Ta<sub>2</sub>AlYO<sub>8</sub> in I-4, No. 82; HSE06; calculated band-gap energy 5.0 eV
AlIn<sub>2</sub>P<sub>3</sub> in Cmcm, No. 63; LDA+SOC; calculated band-gap energy 0.0 eV
Ga<sub>4</sub>Pd<sub>3</sub>RuSr<sub>2</sub> in P-4m2, No. 115; PBEsol; calculated band-gap energy 0.0 eV
AgKO<sub>2</sub> in Pmmm, No. 47; GW (G₀W₀@r²SCAN); calculated band-gap energy 2.6 eV